Calculated properties

At the EAM (force field) level, CoCu (R-3m) shows a C44 of 47.25 GPa, a ν_VRH of 0.322, a polycrystalline longitudinal elastic wave velocity vl of 4.953 km/s, a speed of sound (shear waves, polycrystal) of 2.540 km/s and a Debye temperature (elastic) of 375.3 K.

According to GGA-PBEsol, the Ti2MoFe(110) surface (P4/mmm) (4.3 Å slab) has a work function Φ of 4.16 eV.

According to DSH, Se substituting for Cl in Rb2AuCl (R-3m) (1 in 7) has a calculated gap between the highest occupied and lowest unoccupied levels of 2.635 eV, a total magnetic moment per cell of 1 μ_B and a largest local magnetic moment (spin contribution) of 0.846 μ_B.

According to GGA-PBEsol, CuAuSn (F-43m) has a C44 of 20.37 GPa, a ν_VRH of 0.416, a polycrystalline longitudinal elastic wave velocity vl of 3.423 km/s, a speed of sound (shear waves, polycrystal) of 1.301 km/s and a Debye temperature (elastic) of 165.8 K.

According to r²SCAN, ordered In0.5Ga2Al0.5AsN2 (P1) has a ρ of 5.829 g/cm^3, a nearest-neighbor distance averaged over all atoms of 2.049 Å, a unit cell dimension a of 5.572 Å, a b of 5.952 Å, a lattice parameter c of 6.136 Å and an average distance between N and its 4 nearest neighbours of 2.004 Å.

According to GGA-PBEsol, the TaNb2C2(11-20) surface (R-3m) (9.4 Å slab) has a surface energy per unit area of 3.49 J/m².

According to LDA, the AgBi2O3F(010) surface (P21/m) (3.5 Å slab) (remark: doubtful: it includes the strain energy of another functional's geometry) has a surface energy per unit area of 0.58 J/m².

According to SCAN+rVV10, Ag substituting for Pd in Ti2PdIn (P4/mmm) (1 in 8) has an average DOS within approximately ±0.4 eV of the Fermi level of 1.100 states/eV per atom.

At the TM level, a neutral Au vacancy (next to 2 Au, 8 Pd and 2 Sc) in Sc2Pd5Au5 (C2/m) (36-atom cell, from the pure elements) (remark: doubtful: it includes the strain energy of another functional's geometry) shows an E_f of 2.11 eV.

According to LDA, Bi substituting for Y in AlB2-type YB2 (P6/mmm) (1 in 8) has an average DOS within approximately ±0.4 eV of the Fermi level of 0.307 states/eV per atom.

At the r²SCAN level, the Ta3WMo2(101) surface (P4/mmm) (12.1 Å slab) shows a work function Φ of 3.83 eV.

At the SCAN level, a neutral antimony-on-tin antisite in MnSn2SbO8 (Cmmm) (24-atom simulation cell) shows an average DOS within approximately ±0.4 eV of the Fermi level of 0.091 states/eV per atom, a spin polarisation of the electronic states near the Fermi level of 89.11 %, a total magnetic moment per cell of 8.977 μ_B and a largest local magnetic moment (spin contribution) of 4.168 μ_B.

According to GGA-PBEsol, TiPdP (Pnma) has an E_form of -1.03 eV per atom.

At the HSEsol level, Cu substituting for Cd (site 1 of 3) in MgCd3Hg3S7 (P1) (1 in 6) shows a calculated largest gap near EF of 1.102 eV and a calculated gap between the highest occupied and lowest unoccupied levels of 0.000 eV.

At the r²SCAN level, HfIrCoAl (I-4m2) shows a speed of sound (shear waves, polycrystal) of 2.679 km/s and a Debye temperature (elastic) of 362.7 K.

At the SevenNet-0+D3(BJ) (machine-learned potential) level, a neutral molybdenum monovacancy (next to 3 S and 3 Se) in ordered W0.25Mo0.75SSe (P-6m2) (36 atoms per supercell, pure elements as reference) shows an E_f of 4.37 eV.